Simulation summary

Q: What does r²SCAN give for Ca₂InAlS₅ (space group Cmc2₁)?
A: The strongest infrared line is 213 cm-1, the strongest infrared line's intensity is 911 km/mol, the total infrared intensity is 4365 km/mol and the highest polar longitudinal frequency is 525 cm-1.

Q: What does r²SCAN give for HgZnS₂ (space group Pmn2₁)?
A: The strongest infrared line is 230 cm-1, the strongest infrared line's intensity is 397 km/mol, the total infrared intensity is 1333 km/mol and the highest polar longitudinal frequency is 326 cm-1.